SiNF(010) (Pca2₁) by r²SCAN -> surface energy 0.06 J/m²
SrHf₂CoP₄ (P6₃mc) by r²SCAN -> computed band gap 0.00 eV
Sc₂Sn₂O₅ (R-3m) by r2SCAN+rVV10 -> formation energy -2.60 eV per atom
TaVC (P3m1) by PBEsol+DMFT at 600 K with a fixed double counting, paramagnetic -> paramagnet's gap by DMFT 0.0 eV, mass enhancement by DMFT 1.15, electronic heat capacity coefficient γ by DMFT, per formula unit 2.5 mJ/(mol K²), largest instantaneous local moment along one axis by DMFT 1.77 μB, paramagnet's largest lasting local moment along one axis by DMFT 0.07 μB